DFT results

Crystal, Space group, System, Method, Remark, Result
4H-silicon carbide, -, "pair made of Mg replacing Si and a C antisite on the Si site, 4H polytype, charge +1, spin 3/2, on the hexagonal site of Si and the quasi-cubic site of Si, about Cs symmetry, nucleus: Si with 4 C at 1.87 to 1.88 Å, 1.87 Å from the atom with the most spin", r2SCAN on HSE06 geometries, -, net spin within the atom's Voronoi cell 0.004 electrons
monoclinic hafnium oxide, P2₁/c, "pair made of S replacing O and Mg replacing Hf, charge +1, spin 1/2, on the O site with 3 Hf at a mean 2.08 Å, about C1 symmetry, nucleus: Hf with 7 O at 2.02 to 2.25 Å and 1 S at 3.15 Å, 3.15 Å from the atom with the most spin", HSE06, this charge is never the stable one, net spin within the atom's Voronoi cell 0.003 electrons; local p-channel spin population (PAW-sphere projection) 0.001 electrons; d contribution to the site's PAW-sphere spin magnetisation 0.002 electrons